Cu3NiTe4 [P-43m] by PBEsol → enthalpy of formation -0.02 eV atom⁻¹
Co3NiIn12 [Amm2] by r2SCAN → enthalpy of formation -0.04 eV atom⁻¹
Nb2VAu2 [I4/mmm] by HSE06 (remark: doubtful: it includes the strain energy of another functional's geometry) → enthalpy of formation -0.16 eV atom⁻¹
LaPt4CuGa2 [R-3m] by PET-OMat-S (machine-learned potential) → enthalpy of formation -0.72 eV atom⁻¹